Calculated properties

At the DFT-PBEsol level, Sr6CTeCl6 (P4/mmm) (on the lattice of Ca6CTeCl6) shows a N(E) within ~0.4 eV of E_F of 0.275 states/eV per atom.